crystal & space group & functional & remark & alloy formation enthalpy from the Imm2 parent compounds Mo$_{3}$WS$_{8}$ and Mo$_{3}$WSe$_{8}$ [meV/atom] \\
\hline
Mo$_{3}$WSe$_{6}$S$_{2}$ & Cm, no. 8 & rVV10 & - & 1.363 \\
Mo$_{3}$WSe$_{4}$S$_{4}$ & Cm, no. 8 & MACE-MPA-0+D3(BJ) (machine-learned potential) & - & 13.71 \\
Mo$_{3}$WSeS$_{7}$ & Cm, no. 8 & HISS+SOC & doubtful: it includes the strain energy of another functional's geometry & -0.482 \\